Simulation summary

Y4AuAl3 [P4/mmm] by r²SCAN => spectral extent of optical hyperbolicity 0.00 eV, mean interband ε″ (800–2500 nm) 32
Y2Ni2Sn [Immm] by r²SCAN => spectral extent of optical hyperbolicity 0.00 eV, mean interband ε″ (800–2500 nm) 31
Y3Pd2Zn3 [P-62m] by r²SCAN => spectral extent of optical hyperbolicity 0.00 eV, mean interband ε″ (800–2500 nm) 50
Nb2W3Mo4 [P-3m1] by r²SCAN => spectral extent of optical hyperbolicity 0.00 eV, mean interband ε″ (800–2500 nm) 41